We ran DFT (r2SCAN) on the tetragonal KNaGdNbO5(101) surface in P4/nmm (terminated by half a layer of Na over 2 O) and found that its isotropic part of the surface stress tensor (positive for tension) is 0.2 N/m. When the rhombohedral TlTmSe2(10-14) surface in R-3m (terminated by Se over TlTm) is calculated with r2SCAN+rVV10, the surface energy is 0.52 J/m². When the (11-2) surface of SrHf(AsO4)2 in C2/m (ending in O over O and O) is calculated with DFT (r2SCAN), the E_SS − E_V (filled surface states) is 0.49 eV and the isotropic part of the surface stress tensor (positive for tension) is 0.8 N/m. We ran DD-RSH-CAM on O vacancy in Sr4O(SeO3)Se2 in Pm (site 1a at 0.88 0 0.59) (remark: further charges may be stable) and found that its charge-state transition level (+2/+1) referenced to the VBM is 0.22 eV, its charge-state transition level (+2/+1) under the CBM is 3.97 eV, its charge-state transition level (+1/0) referenced to the VBM is 0.86 eV, its charge-state transition level (+1/0) under the CBM is 3.34 eV, its charge-state transition level (0/-4) referenced to the VBM is 2.93 eV and its charge-state transition level (0/-4) under the CBM is 1.26 eV. We ran DFT (r2SCAN) on Ar_i migration in InP (neutral charge state) and found that its activation energy for 3D migration is 1.03 eV. When the orthorhombic C7H6NNaO3S2(001) surface in P212121 (terminated by H over CH, from the bulk band edges) is calculated with r2SCAN+rVV10, the ionization potential is 5.20 eV. We ran DFT (r2SCAN) on the cubic Zr6Pt7Al16(111) surface in Fm-3m (terminated by 3 Al over Pt4Al2) and found that its E_vac − E_F is 4.64 eV. When the rhombohedral ScFe6Ge4(10-11) surface in R-3m (terminated by Sc over Fe) is calculated with DFT (r2SCAN), the E_vac − E_F is 3.28 eV. We ran DFT (r2SCAN) on the (100) surface of SrGe2O5 in P-1 (ending in O over Sr, from the bulk band edges) and found that its conduction band minimum below the vacuum level is 4.53 eV. When Li on the Cd site (Li_Cd) in monoclinic Ag3BiCd2O6 in C2/m (in equilibrium with the phases into which the crystal would decompose) is calculated with r2SCAN with HSE06 band edges (remark: further charges may be stable), the defect formation energy E^f for a mid-gap Fermi level is 1.24 eV. When S on O's site next to Sn on Ga's site in β-Ga2O3 in C2/m is calculated with hybrid DFT (HSE06) (remark: S_O–Sn_Ga(+5) may not be converged), the metastable charge-state transition level (+5/+4) referenced to the VBM is 1.55 eV and the metastable charge-state transition level (+5/+4) under the CBM is 2.64 eV. When the tetragonal V5CrSi2(001) surface in P-4m2 (terminated by half a layer of V over V2Si) is calculated with DFT (r2SCAN), the outward displacement of the outermost V atoms relative to the slab centre is -0.02 Å. When the half-Heusler YPdSb(100) surface (terminated by half a layer of Pd over YSb) is calculated with DFT (r2SCAN), the outward displacement of the outermost Pd atoms relative to the slab centre is -0.44 Å. We ran DFT (r2SCAN) on P on the Si site next to La on the Hf site (P_Si–La_Hf) in hafnon (HfSiO4) and found that its charge-state transition level (+1/0) referenced to the VBM is -0.11 eV and its charge-state transition level (0/-2) referenced to the VBM is 5.06 eV. When Ga on Ta's site in SrGaTaO5 in C2/c is calculated with r2SCAN with HSE06 band edges, the number of unpaired electrons (q = +1) is 1, the number of unpaired electrons (q = 0) is 0.00, the number of unpaired electrons (q = -1) is 1 and the number of unpaired electrons (q = -2) is 0.00. We ran hybrid DFT (HSE06) on Mg on the Al site (Mg_Al) in tetragonal AgCd2AlS4 in I-42m (remark: further charges may be stable) and found that its charge-state transition level (+1/0) referenced to the VBM is 0.08 eV, its charge-state transition level (+1/0) under the CBM is 2.39 eV, its charge-state transition level (0/-1) referenced to the VBM is 0.35 eV and its charge-state transition level (0/-1) under the CBM is 2.12 eV. We ran hybrid DFT (HSE06) on the monoclinic RbUO3Cl(100) surface in P21/m (terminated by Rb over O, from the bulk band edges) and found that its ionization potential is 6.65 eV. When Al migration by the vacancy mechanism in Al8SbAs7 in F-43m (charge: 3, path: the easiest) is calculated with HSE06 on a learned potential's paths, the migration barrier E_m is 2.01 eV. We ran DFT (r2SCAN) on the tetragonal Ba2CaWO6(110) surface in I4/m (terminated by half a layer of Ba over O, from the bulk band edges) and found that its conduction band minimum below the vacuum level is 0.91 eV. We ran hybrid DFT (HSE06) on the rhombohedral PdHfF6(01-12) surface in R-3 (terminated by F over 2 F, from the bulk band edges) and found that its conduction band minimum below the vacuum level is 5.20 eV. We ran r2SCAN+rVV10 on hexagonal GaS in P63/mmc and found that its energy per unit area required to peel a layer from the bulk is 14.9 meV Å⁻², its exfoliation energy per atom is 41 meV per atom, its exfoliation energy E_exf referenced to a more stable stacking sequence is 15.2 meV Å⁻² and its monolayer ionization energy is 6.49 eV. We ran r2SCAN with HSE06 band edges on O on the As site (O_As) in monoclinic Zn2Si2AsP3 in C2 (in the growth that favours it most) and found that its E_form at the VBM (q = +1) is 1.13 eV, its E_form at the VBM (q = 0) is 2.77 eV and its E_form at the VBM (q = -1) is 4.07 eV. When Si on the Al site (Si_Al) in monoclinic K3Al2As3 in P21/m is calculated with hybrid DFT (HSE06), the charge-state transition level (+1/0) referenced to the VBM is 1.61 eV, the charge-state transition level (+1/0) under the CBM is 0.47 eV, the charge-state transition level (0/-1) referenced to the VBM is 1.70 eV and the charge-state transition level (0/-1) under the CBM is 0.39 eV. When Cl on the O site (Cl_O) in monoclinic V2O3(SeO3)2 in P21/c (site 4e at 0.06 0.54 0.84) is calculated with hybrid DFT (HSE06) (remark: further charges may be stable), the charge-state transition level (+1/0) referenced to the VBM is 2.06 eV and the charge-state transition level (+1/0) under the CBM is 1.25 eV. We ran r2SCAN+U on the 4H-BaSrMn2O6(10-10) surface (terminated by half a layer of Ba2O2 over 2 O) and found that its μ_loc (topmost Mn atoms) is 2.45 μB. When the rhombohedral ZnGeAsP(10-11) surface in R3m (terminated by Zn over P) is calculated with DFT (r2SCAN), the E_vac − E_F is 4.65 eV. We ran hybrid DFT (HSE06) on interstitial Na next to S on the O site (Na_i–S_O) in alpha-quartz SiO2 (remark: the host may rearrange around Na_i(-1)) and found that its pair binding energy for (S_O-Na_i)⁻¹ from S_O⁰ + Na_i⁻¹ (isolated defects minus complex) is 1.10 eV. When S on the F site (S_F) in orthorhombic Ba3Al2F12 in Pnnm (site 4g at 0.04 0.86 0) is calculated with hybrid DFT (HSE06) (remark: further charges may be stable), the charge-state transition level (+3/+1) referenced to the VBM is 2.09 eV, the charge-state transition level (+3/+1) under the CBM is 7.12 eV, the charge-state transition level (+1/0) referenced to the VBM is 3.93 eV, the charge-state transition level (+1/0) under the CBM is 5.28 eV, the charge-state transition level (0/-1) referenced to the VBM is 4.89 eV and the charge-state transition level (0/-1) under the CBM is 4.33 eV. We ran r2SCAN with HSE06 band edges on an O vacancy (V_O) in rhombohedral TiNb3O6 in R-3 (site 18f at 0.03 0.21 0.67) and found that its number of unpaired electrons (q = +1) is 1 and its number of unpaired electrons (q = 0) is 0.00. We ran PBE0 on Ge on Al's site next to interstitial O in α-Al2O3 in R-3c and found that its pair binding energy for (Ge_Al-O_i)⁺² from Ge_Al⁺¹ + O_i⁺¹ (isolated defects minus complex) is -0.36 eV, its pair binding energy for (Ge_Al-O_i)⁺¹ from Ge_Al⁺¹ + O_i⁰ (isolated defects minus complex) is -0.15 eV, its pair binding energy for (Ge_Al-O_i)⁻¹ from Ge_Al⁺¹ + O_i⁻² (isolated defects minus complex) is 0.92 eV and its pair binding energy for (Ge_Al-O_i)⁻³ from Ge_Al⁻¹ + O_i⁻² (isolated defects minus complex) is 0.07 eV. When the (100) surface of CsNi2F6 in Fd-3m (ending in CsF4 over F and, on the other side, ending in F over 2 Ni) is calculated with DFT (r2SCAN), the average surface energy of the two slab faces is 0.71 J/m² and the mean direction-averaged surface stress (tensile positive) is 0.1 N/m. When a Zn-on-Au antisite defect (Zn_Au) in monoclinic ZnAu2F8 in P21/c (in the growth that favours it most) is calculated with r2SCAN with HSE06 band edges (remark: further charges may be stable), the E_form at the VBM (q = 0) is 1.32 eV and the E_form at the VBM (q = -1) is 3.62 eV.